Simulation summary

Compound & Space group & Functional & Result \\
\hline
monoclinic CdReO$_4$F & #12 & r2SCAN meta-GGA & mean Bader charge on cadmium atoms 1.51 e; mean Bader charge on rhenium atoms 2.97 e; mean Bader charge on oxygen atoms -0.93 e; mean Bader charge on fluorine atoms -0.76 e \\
cubic MoP$_2$O$_7$ & #205 & r²SCAN+U & mean Bader charge on molybdenum atoms 2.61 e; mean Bader charge on phosphorus atoms 3.94 e; mean Bader charge on oxygen atoms -1.50 e \\
monoclinic Hg$_2$VO$_3$(AsO$_4$) & #8 & r2SCAN meta-GGA & mean Bader charge on mercury atoms 1.24 e; mean Bader charge on vanadium atoms 2.28 e; mean Bader charge on arsenic atoms 2.85 e; mean Bader charge on oxygen atoms -1.09 e \\
huntite-type YSc$_3$(BO$_3$)$_4$ & - & r2SCAN meta-GGA & mean Bader charge on yttrium atoms 2.34 e; mean Bader charge on scandium atoms 2.18 e; mean Bader charge on boron atoms 2.42 e; mean Bader charge on oxygen atoms -1.55 e \\
orthorhombic MgMnB$_{14}$ & #74 & r2SCAN meta-GGA & mean Bader charge on magnesium atoms 1.72 e; mean Bader charge on manganese atoms 1.12 e; mean Bader charge on boron atoms -0.20 e \\
orthorhombic Y$_2$Rh$_4$Ge$_3$ & #64 & r2SCAN meta-GGA & mean Bader charge on yttrium atoms 1.72 e; mean Bader charge on rhodium atoms -0.85 e; mean Bader charge on germanium atoms -0.01 e \\
monoclinic MnNiP$_4$ & #10 & r2SCAN meta-GGA & mean Bader charge on manganese atoms 0.54 e; mean Bader charge on nickel atoms 0.22 e; mean Bader charge on phosphorus atoms -0.19 e \\
cubic NbCo$_2$Zn & #225 & r2SCAN meta-GGA & mean Bader charge on niobium atoms 1.06 e; mean Bader charge on cobalt atoms -0.52 e; mean Bader charge on zinc atoms -0.02 e \\
rhombohedral Rb4Sc3USe8 & R-3m & r²SCAN+rVV10 & mean Bader charge on rubidium atoms 0.78 e; mean Bader charge on scandium atoms 1.81 e; mean Bader charge on uranium atoms 1.87 e; mean Bader charge on selenium atoms -1.30 e \\
tetragonal Hf$_4$NbRu$_5$ & #123 & r2SCAN meta-GGA & mean Bader charge on hafnium atoms 1.57 e; mean Bader charge on niobium atoms 1.14 e; mean Bader charge on ruthenium atoms -1.49 e \\
monoclinic CdZn$_2$Cl$_6$ & #15 & r²SCAN+rVV10 & mean Bader charge on cadmium atoms 1.22 e; mean Bader charge on zinc atoms 1.17 e; mean Bader charge on chlorine atoms -0.59 e \\
C36H26Cl2N2O8 & P-1 & r²SCAN+rVV10 & mean Bader charge on carbon atoms 0.24 e; mean Bader charge on hydrogen atoms 0.18 e; mean Bader charge on oxygen atoms -1.25 e; mean Bader charge on nitrogen atoms -1.39 e; mean Bader charge on chlorine atoms -0.26 e \\
triclinic Ba$_2$Zn$_2$B$_6$O$_{13}$ & #2 & r2SCAN meta-GGA & mean Bader charge on barium atoms 1.69 e; mean Bader charge on zinc atoms 1.34 e; mean Bader charge on boron atoms 2.42 e; mean Bader charge on oxygen atoms -1.58 e \\
LaIr2GaP & P4/nmm & r2SCAN meta-GGA & mean Bader charge on lanthanum atoms 1.61 e; mean Bader charge on iridium atoms -0.88 e; mean Bader charge on gallium atoms 0.35 e; mean Bader charge on phosphorus atoms -0.19 e \\
Ca2Pd5Zn2In & P4/mbm & r2SCAN meta-GGA & mean Bader charge on calcium atoms 1.39 e; mean Bader charge on palladium atoms -0.71 e; mean Bader charge on zinc atoms 0.16 e; mean Bader charge on indium atoms 0.44 e \\
orthorhombic YPt$_{10}$Bi & #47 & r2SCAN meta-GGA & mean Bader charge on yttrium atoms 1.99 e; mean Bader charge on platinum atoms -0.31 e; mean Bader charge on bismuth atoms 1.12 e \\